PBEsol predicts that the band of the Al-O stretch of OH bonded to Al (one mode per cell) at the reacting site after the step Al-O-H* + HfCl4 → Al-O-HfCl3* + HCl (earlier: AlMe3 monomer binds at O-H and loses Me as CH4, then H2O replaces the grafted group's Me with OH, releasing CH4 (twice)) on α-cristobalite SiO2(101) with 4.9 single silanols per nm² (1.6 nm² cell) (remark: not checked against measurements; the product may have lower forms; less sure, as it couples to atoms that were held; rough, from few k-points) has an infrared intensity (per cell, summed over both in-plane directions) of 52 km/mol.